DFT results

formula  symmetry  case  method  remark  total spin moment ms of the cell [μB]  largest local magnetic moment (spin contribution) [μB]
Li2FeBr4  Cmmm  copper atom occupying an iron lattice site (Cu_Fe), 1 in 4  DFT-PBEsol  -  13  3.592
Hf4CrN5  R-3m  neutral vacant nitrogen site (Va_N) (site 1 of 3), 40-atom cell  hybrid DFT (HSE06)  -  9.356  2.408
Ag2CdSiS4  Pmn2_1  antimony atom occupying a silicon lattice site (Sb_Si), 1 in 4  EV93  -  0.995  0.174
Cd6Zn2SSe7  P3m1  neutral vacant cadmium site (Va_Cd) (site 4 of 6), 48-atom cell  DFT (r2SCAN)  doubtful  0.286  0.066
CrVO4-type AlPO4  -  neutral vacant aluminum site (Va_Al), 48-atom cell  DFT (LDA)  doubtful: the moment doesn't fit the electron count, so bands are partly filled on this k-mesh  2.321  0.596
Bi3SbSTe5  Cm  neutral Bi-on-Te antisite (site 2 of 5), 30-atom cell  rVV10  doubtful  0.125  0.017